First-principles data

compound; space group; system; functional; remark; result
pair of neutral Ga and Pt atoms in vacuum; -; state: lowest found, energy reference: free atoms; scalar-relativistic Hartree-Fock; "not checked against measurements; lacks spin-orbit coupling, which matters here"; "E_int at R = 1.6 Å 10.21 eV; E_int at R = 1.8 Å 2.578 eV; E_int at R = 2 Å -0.254 eV"
reaction Mo(O)H(g) → MoO(g) + H(g); -; -; CCSD(T)//ωB97X-D3(BJ); "not checked against measurements; some of this molecule's thresholds have a large triples correction"; bond dissociation energy (BDE) at 0 K 2.97 eV
the aqueous equilibrium [MoO4]²⁻ + C2H4O3 ⇌ [MoO3(C2H2O3)]²⁻ + H2O; -; ligand, in any protonation state: glycolate; ωB97M-V/SMD//B3LYP-D4 with no outer waters; not checked against measurements, and ωB97M-V/SMD's mean absolute error on binding constants is 8.1 log units; "log K at 25 °C 6.0; standard Gibbs free energy change for the reaction at 25 °C -34.1 kJ/mol"
the reaction AlO* → Al* + O* on W(110); -; -; r²SCAN+rVV10//rev-vdW-DF2; the same calculation in rev-vdW-DF2 missed its lab check; ETS − EIS, with the adsorbed reactant as initial state 0.10 eV
NiAl (nickel monoaluminide); Pm-3m, cubic; Sc_Ni at the (112) APB, one half-crystal displaced by 1/2[11-1] relative to the other; RPBE on r²SCAN geometries; "not checked against measurements; the reference site may not be converged; may be too low, as whole planes slid"; ΔE_seg (site adjacent to the fault plane, nearest position, negative = segregation favored) -1.169 eV
SiH4 adsorbed on graphite(0001); -; molecularly adsorbed at 0.77 per nm²; r²SCAN+rVV10; not checked against measurements; E_slab+ads − E_slab − E_ads,free -0.23 eV
SnF(NH2)2⁻ + NH2 channel of dissociative attachment to SnF(NH2)3 in the gas phase; -; -; B2GP-PLYP-D3(BJ)//ωB97X-D3(BJ); not checked against measurements; thermochemical threshold at 0 K 0.48 eV
BN; F-43m; interstitial Ru, in the growth that favours it most, with chemical potentials relative to the elements of 0 eV for Ru; r²SCAN with HSE06 band edges; "a lower state may be missing; not converged with the cell's size; not checked against measurements"; "formation energy (charge 0, Fermi level at VBM) 19.26 eV; formation energy (charge -1, Fermi level at VBM) 24.17 eV; formation energy (charge -2, Fermi level at VBM) 29.59 eV"
hydroxylated monoclinic HfO2(-111), with 2.3 terminal OH and 2.3 bridging OH per nm²; -; reaction O-H* + AlEt3 → O-AlEt2* + C2H6 (first ligand exchange), 1.31 nm² cell; r²SCAN+rVV10; "not checked against measurements; other bonds change too"; "reaction energy from separated reactants to separated products -3.22 eV; reaction energy from separated reactants to adsorbed products, before desorption -2.60 eV"
isolated Cu adatom on Cu(100) with 0.25 ML of Mg substituted into the surface layer; -; -; r²SCAN+rVV10; "the adatom is metastable, as it's lower once it enters or rearranges the surface; the added element's arrangement is assumed"; "shortest distance to an Cu atom at the most stable adsorption site 2.34 Å; perpendicular height over the clean surface's highest atom, in the most favorable site 1.24 Å; QTAIM (Bader) charge at the minimum-energy site -0.33 e; adatom spin moment magnitude (Hirshfeld) at the preferred adsorption site 0.00 μ_B"
SiH4 on an otherwise clean Pd(111) surface; -; coverage 0.95 per nm², reacted: split into SiH (on Pd) and 3 × H (on Pd), 3 Si-H bonds opened; r²SCAN+rVV10; -; "shortest Si-Pd bond length between adsorbate and surface 2.22 Å; shortest H-Pd bond length between adsorbate and surface 1.76 Å"
glassy Ga2O3; -; "O atom (of a hydroxyl; neighbours Ga at 1.92 Å (which has 4 O), Ga at 1.93 Å (5 O); H at 0.968 Å; 0.97 Å from the defect) at interstitial H (charge +1; as a hydroxyl; nearest metals Ga at 2.5 Å, Ga at 2.6 Å, Ga at 2.9 Å, Ga at 3.0 Å and Ga at 3.3 Å), 1 eV line broadening, absolute energy scale set by the measured peak of ZnO"; LAK with a full core hole on r²SCAN geometries; "not checked against measurements; a learned potential made the glass"; "O K-edge XAS peak cross-section (1st of 2 peaks) 1.94 Mb; O K-edge XANES peak height (absolute cross section, 2nd of 2 peaks) 0.65 Mb"
polar dissociation of an isolated VOF3 molecule to VOF2⁺ and F⁻ by electron impact; -; -; B2GP-PLYP-D3(BJ)//ωB97X-D3(BJ); not checked against measurements; thermochemical threshold at 0 K 11.73 eV
amorphous TiO2 with 4.1 OH per nm²; -; "reaction [C4H11O3P]* + Ru(tmm)(CO)3 → [C4H11O3P]Ru(tmm)(CO)2* + CO (Ru(tmm)(CO)3 = tricarbonyl(trimethylenemethane)ruthenium) at a full inhibitor layer of butylphosphonic acid (bound by BuPO3H2 + OH* → PC4H10O3* + H2O; 3.4 per nm²), 1.46 nm² cell"; r²SCAN+rVV10; "not checked against measurements; one patch of a glass that a learned potential made"; reaction energy to the adsorbed products, relative to the separated reactants 0.70 eV
reaction RhCp(CO)* → Rh(CO)* + (Cp)* on Al/Rh-terminated RhAl(110); -; -; rev-vdW-DF2; this method puts whole depositions too far uphill; ΔE of reaction with adsorbates at infinite separation 0.64 eV
ligand exchange between [VO2(OH)2]⁻ and C2H4O2 yielding [VO2(C2H3O2)(OH)]⁻ and H2O in aqueous solution; -; ligand, in any protonation state: acetate; ωB97M-V/SMD//B3LYP-D4 with 12 explicit outer waters plus a DLPNO-CCSD(T) correction found without them; "not checked against measurements, and ωB97M-V/SMD's mean absolute error on binding constants is 1.8 log units; a large T1 diagnostic"; log K at 25 °C 0.7